{"compound": "orthorhombic LiRhTiO4", "space_group": "Imma, No. 74", "experiment": "LiRhTiO4 (spinel, Fd-3m): density = 4.94 g/cm³ (X-ray)", "method": "r2SCAN meta-GGA", "energy above the convex hull [meV atom⁻¹]": 0.0, "crystal binding energy relative to isolated atoms [eV/atom]": 5.56, "volumetric mass density [g/cc]": 4.98}
{"compound": "trigonal Ag5Pb2O6", "space_group": "P-31m, No. 162", "method": "r2SCAN meta-GGA", "N_4d(EF) of Ag in states/(eV·Ag atom)": 0.023, "N_6s(EF) of Pb in states/(eV·Pb atom)": 0.12, "N_6p(EF) of Pb in states/(eV·Pb atom)": 0.012, "N_2p(EF) of O in states/(eV·O atom)": 0.093}
{"compound": "monoclinic C10H10N2O2S", "space_group": "Cc, No. 9", "method": "r2SCAN+rVV10 shifted to the HSE06 gap", "photon energy hν at the 1 per micron onset of direct absorption [eV]": 4.31, "computed energy difference ΔE (absorption onset minus band gap) [eV]": 0.00, "photon energy hν at the 10 per micron onset of direct absorption [eV]": 4.46, "direct contribution to the absorption coefficient at 589 nm [per μm]": 0.00, "ideal solar cell efficiency η (thickness L = 0.5 μm, direct absorption) [%]": 0.0}
{"compound": "TiCuAuIn", "space_group": "F-43m", "method": "r2SCAN meta-GGA", "In 5s electron count per atom (filled states)": 1.2, "occupied In 5s band center relative to the Fermi level [eV]": -7.07, "In 5p electron count per atom (filled states)": 2.9, "occupied In 5p band center relative to the Fermi level [eV]": -3.83}
{"compound": "Sr2PtAuP2", "space_group": "P-6m2", "method": "r2SCAN meta-GGA", "small-sphere absorption in water over the 400–700 nm range [μm²/μm³]": 21, "small-sphere absorption in water over the 700–1350 nm range [μm²/μm³]": 6.6}
{"compound": "cubic Y3AgC", "space_group": "Pm-3m, No. 221", "method": "r2SCAN meta-GGA", "ΔEf [eV/atom]": -0.3}
{"compound": "Sr2Pd2Bi3", "space_group": "Cmcm", "method": "r2SCAN+rVV10", "density of states at the Fermi level with spin-orbit coupling [per eV per atom]": 0.39}
{"compound": "CaZnV2O6", "space_group": "P-1", "method": "r2SCAN+U", "average atomic basin volume of calcium from Bader analysis [Å³]": 11.9, "average atomic basin volume of zinc from Bader analysis [Å³]": 11.4, "average atomic basin volume of vanadium from Bader analysis [Å³]": 8.2, "average atomic basin volume of oxygen from Bader analysis [Å³]": 15.7}
{"compound": "orthorhombic Ba2Pu2O7", "space_group": "Imma, No. 74", "method": "r2SCAN meta-GGA", "energy above the convex hull [meV atom⁻¹]": 8, "crystal binding energy relative to isolated atoms [eV/atom]": 5.95, "volumetric mass density [g/cc]": 7.80, "ΔHf (incl. SOC) [eV/atom]": -3.242}
{"compound": "Sc2Pt4AlSi", "space_group": "Amm2", "method": "r2SCAN meta-GGA", "imaginary part of the interband dielectric function at 0.5 eV": 22, "imaginary part of the interband dielectric function at 0.75 eV": 18, "imaginary part of the interband dielectric function at 1 eV": 14, "imaginary part of the interband dielectric function at 1.25 eV": 12, "imaginary part of the interband dielectric function at 1.5 eV": 17, "imaginary part of the interband dielectric function at 2 eV": 20}
{"compound": "Ca5GeSb2", "space_group": "Pnma", "method": "r2SCAN + spin-orbit coupling", "magnitude of the valence-band spin splitting [meV]": 0.00, "α (VB spin splitting) [eV Å]": 0.00, "conduction band spin-splitting energy [meV]": 0.00, "k-linear conduction-band spin-splitting coefficient [eV Å]": 0.00}
{"compound": "B4 magnesium selenide", "method": "r2SCAN+rVV10", "elastic constant C11 [GPa]": 75.3, "elastic constant C12 [GPa]": 42.8, "elastic constant C13 [GPa]": 36.2, "elastic constant C33 [GPa]": 77.0, "elastic constant C44 [GPa]": 15.4}
{"compound": "monoclinic PdIrTe4", "space_group": "P2/m, No. 10", "method": "r2SCAN+rVV10", "imaginary part of the interband dielectric function at 0.5 eV": 37, "imaginary part of the interband dielectric function at 0.75 eV": 39, "imaginary part of the interband dielectric function at 1 eV": 38, "imaginary part of the interband dielectric function at 1.25 eV": 28, "imaginary part of the interband dielectric function at 1.5 eV": 25, "imaginary part of the interband dielectric function at 2 eV": 24}
{"compound": "CaPd4ZnSb2", "space_group": "R-3m", "method": "r2SCAN meta-GGA", "V/N [Å3/atom]": 19}
{"compound": "Sc6Rh5", "space_group": "Immm", "method": "r2SCAN meta-GGA", "imaginary part of the interband dielectric function at 0.5 eV": 79, "imaginary part of the interband dielectric function at 0.75 eV": 59, "imaginary part of the interband dielectric function at 1 eV": 43, "imaginary part of the interband dielectric function at 1.25 eV": 32, "imaginary part of the interband dielectric function at 1.5 eV": 20, "imaginary part of the interband dielectric function at 2 eV": 9.9}
{"compound": "tetragonal Ca2UF8", "space_group": "I4/mmm, No. 139", "method": "r2SCAN+U", "modulus of the U atomic spin moment with SO coupling [μ_B]": 1.63, "net spin moment with SOC [μB per formula unit]": 1.91}
{"compound": "Na3Cr3GeO8", "space_group": "R-3m", "method": "r2SCAN+U", "average atomic basin volume of sodium from Bader analysis [Å³]": 7.8, "average atomic basin volume of chromium from Bader analysis [Å³]": 7.9, "average atomic basin volume of germanium from Bader analysis [Å³]": 6.2, "average atomic basin volume of oxygen from Bader analysis [Å³]": 13.5}
{"compound": "cubic ordered Cd0.125Zn0.875Se", "space_group": "F-43m, No. 216", "method": "r2SCAN meta-GGA", "effective mass of electrons [m₀]": 0.13}
{"compound": "monoclinic CaC2 (calcium acetylide)", "space_group": "C2/m, No. 12", "experiment": "CaC2 (I4/mmm): size of the birefringence = 0.05 (at 589 nm); CaC2 (tetragonal, I4/mmm): refractive index = 1.75 (at 589 nm, single value)", "method": "r2SCAN shifted to the HSE06 gap", "zero-frequency electronic refractive index": 1.93, "electronic contribution to the dielectric constant": 3.74, "refractive index at a wavelength of 589 nm": 1.99, "optical anisotropy Δn in the long-wavelength limit": 0.312, "birefringence Δn at 589 nm": 0.357, "Abbe's number": 23}
{"compound": "ZrRh4Zn2Ga", "space_group": "P4/mmm", "method": "r2SCAN meta-GGA", "Rh–Ga nearest-neighbor distance [Å]": 2.60, "Rh–Zn nearest-neighbor distance [Å]": 2.60, "Zr–Rh nearest-neighbor distance [Å]": 2.70}
{"compound": "monoclinic C4HN5", "space_group": "P21/c, No. 14", "method": "r2SCAN+rVV10", "C 2p electron count per atom (filled states)": 2.6, "centroid of the occupied C 2p PDOS (E_VBM = 0) [eV]": -4.86, "H 1s electron count per atom (filled states)": 0.5, "centroid of the occupied H 1s PDOS (E_VBM = 0) [eV]": -8.07, "N 2p electron count per atom (filled states)": 3.3, "centroid of the occupied N 2p PDOS (E_VBM = 0) [eV]": -3.12}
{"compound": "tetragonal Ti2MoMn3", "space_group": "P4/mmm, No. 123", "method": "r2SCAN meta-GGA", "imaginary part of the interband dielectric function at 3 eV": 30, "imaginary part of the interband dielectric function at 5 eV": 13}
{"compound": "cubic Sc2Ir6C", "space_group": "Fm-3m, No. 225", "method": "r2SCAN meta-GGA", "density of states at the Fermi level with spin-orbit coupling [per eV per atom]": 0.31, "spin-orbit-corrected cohesive energy E_coh [eV/atom]": 6.63}
{"compound": "orthorhombic LiV(HPO4)2", "space_group": "P21212, No. 18", "method": "r2SCAN+U shifted to the HSE06 gap", "zero-frequency electronic refractive index": 1.67, "electronic contribution to the dielectric constant": 2.78, "refractive index at a wavelength of 589 nm": 1.69, "optical anisotropy Δn in the long-wavelength limit": 0.102, "birefringence Δn at 589 nm": 0.113, "Abbe's number": 41}